Simulation summary

compound	case	theory	remark	result
non-crystalline SiO2 carrying 4.1 OH per nm² of surface	C atom (in a molecule with no bond to the surface; bonded to H, 2 C and Mo; one of 12 alike) of intact adsorbed Mo(C6H6)2, coverage 0.69 per nm²	HSE06 ΔSCF on r²SCAN+rVV10 geometries	not checked against measurements; one small patch, and a learned potential made the glass; the surface is metastable, as it has a lower form	core-level C 1s binding-energy shift (relative to C bonded to H, 2 C and Mo in gaseous Mo(C6H6)2) 0.11 eV
bare Ir(111)	C atom (bonded to 3 H and N; one of 2 alike) of intact adsorbed HNMe2, coverage 0.98 per nm²	r²SCAN ΔSCF on r²SCAN+rVV10 geometries	not checked against measurements	core-level C 1s binding-energy shift (relative to C bonded to 3 H and N in gaseous HNMe2, after adding the adsorbate-free surface's work function) -0.46 eV; initial-state part of the C 1s shift (relative to C bonded to 3 H and N in gaseous HNMe2, after adding the adsorbate-free surface's work function) 2.02 eV; final-state (screening) part of the C 1s shift (relative to C bonded to 3 H and N in gaseous HNMe2, after adding the adsorbate-free surface's work function) -2.48 eV
hydroxylated (-111) face of monoclinic-phase HfO2 bearing 2.3 terminal and 2.3 bridging OH groups per square nanometer	C atom (bonded to 2 H, O and C; one of 4 alike) of intact adsorbed Si(OEt)4, coverage 0.76 per nm²	r²SCAN ΔSCF on r²SCAN+rVV10 geometries	not checked against measurements	core-level C 1s binding-energy shift (relative to C bonded to 2 H, O and C in gaseous Si(OEt)4) -0.66 eV; initial-state part of the C 1s shift (relative to C bonded to 2 H, O and C in gaseous Si(OEt)4) 0.32 eV; final-state (screening) part of the C 1s shift (relative to C bonded to 2 H, O and C in gaseous Si(OEt)4) -0.98 eV
Si(100)-(2×1), with one H on each dimer atom	C atom (in CH3; bonded to 3 H, and to Si of the surface) of reacted CH2 (turned into CH3 (with H from the slab, on Si)), coverage 0.85 per nm²	PBEsol ΔSCF on r²SCAN+rVV10 geometries	not checked against measurements; other products may be lower	C 1s binding energy shift relative to C bonded to 4 H in gas-phase CH4 -2.06 eV
hydroxylated α-Al2O3(0001) slab carrying 15.3 bridging OH groups per square nanometer of surface	C atom (bonded to 3 H and C; one of 2 alike) of intact adsorbed AlMe2(OiPr), coverage 0.73 per nm²	HSE06 ΔSCF on r²SCAN+rVV10 geometries	not checked against measurements	C 1s BE shift from gas-phase Al(CH3)2(OiPr) (reference atom: C bonded to 3 H and C) -1.37 eV
bare W(110)	C atom (in C8H22MoN4; bonded to 2 H and N, and to W of the surface) of reacted Mo(NMe2)4 (split into C8H22MoN4 (on W) and 2 × H (on W)), coverage 0.88 per nm²	PBEsol ΔSCF on r²SCAN+rVV10 geometries	not checked against measurements; other products may be lower	core-level C 1s binding-energy shift (relative to C bonded to 3 H and N in gaseous Mo(NMe2)4, after adding the adsorbate-free surface's work function) -1.73 eV
uncovered (111) face of rhodium	C atom (bonded to 3 H and C; one of 2 alike) of intact adsorbed acetone, coverage 1.01 per nm²	RPBE ΔSCF on r²SCAN+rVV10 geometries	not checked against measurements	core-level C 1s binding-energy shift (relative to C bonded to 3 H and C in gaseous acetone, after adding the adsorbate-free surface's work function) -2.14 eV
(111)-oriented CoSi2 with a bare surface ending in the atomic planes Si, Co, Si	C atom (bonded to 2 H, N and C; one of 4 alike) of intact adsorbed SiH2(NEt2)2, coverage 0.91 per nm²	RPBE ΔSCF on r²SCAN+rVV10 geometries	not checked against measurements; partly dissociated, with a bond stretched by over 18%; at best metastable, as a reacted form is lower	core-level C 1s binding-energy shift (relative to C bonded to 2 H, N and C in gaseous SiH2(NEt2)2, after adding the adsorbate-free surface's work function) -0.64 eV
O-covered Mo(110) (0.50 ML, threefold sites, 2×1)	C atom (in C2H6N; bonded to 3 H and N; one of 2 alike) of the adsorbed product of the step Ti(NMe2)4 → Ti(NMe2)3* + NMe2*, coverage 0.89 per nm²	RPBE ΔSCF on r²SCAN+rVV10 geometries	not checked against measurements; the product may have lower forms	ΔBE(C 1s) relative to C bound to 3 H and N in TDMAT vapor, with the surface's pre-adsorption work function φ added -0.66 eV
Ru(0001), with a full layer of H in fcc hollows	C atom (in C6H12; bonded to 3 H and C; one of 2 alike) of reacted 3-hexyne (turned into C6H11 (with H from the slab, on H and Ru)), coverage 0.99 per nm²	r²SCAN ΔSCF on r²SCAN+rVV10 geometries	not checked against measurements; other products may be lower	core-level C 1s binding-energy shift (relative to C bonded to 3 H and C in gaseous hexyne, after adding the adsorbate-free surface's work function) -1.30 eV; initial-state part of the C 1s shift (relative to C bonded to 3 H and C in gaseous hexyne, after adding the adsorbate-free surface's work function) 0.48 eV; final-state (screening) part of the C 1s shift (relative to C bonded to 3 H and C in gaseous hexyne, after adding the adsorbate-free surface's work function) -1.78 eV
clean β-Si3N4(0001) surface	C atom (bonded to 3 H and Al, and to Si of the surface; one of 2 alike) of intact adsorbed AlMe3, coverage 0.67 per nm²	r²SCAN ΔSCF on r²SCAN+rVV10 geometries	not checked against measurements; the surface is metastable, as it has a lower form; at best metastable, as a reacted form is lower	C 1s core-level shift with respect to C bound to 3 H and Al in gaseous TMA 0.85 eV; C 1s BE shift (initial-state only, vs. C bound to 3 H and Al in Me3Al gas) 2.41 eV; final-state (screening) part of the C 1s shift (relative to C bonded to 3 H and Al in gaseous AlMe3) -1.56 eV
pristine NiSi(010) in the Pnma setting with b as the smallest lattice parameter	C atom (bonded to H and 2 C, and to Si of the surface) of intact adsorbed Pt(MeCp)Me3, coverage 0.89 per nm²	RPBE ΔSCF on r²SCAN+rVV10 geometries	not checked against measurements; the thin slab distorts; the surface is metastable, as it has a lower form; partly dissociated, with a bond stretched by over 18%; at best metastable, as a reacted form is lower	core-level C 1s binding-energy shift (relative to C bonded to H, 2 C and Pt in gaseous Pt(MeCp)Me3, 1.41, 1.43 and 2.33 Å from its heavy neighbours, after adding the adsorbate-free surface's work function) -1.12 eV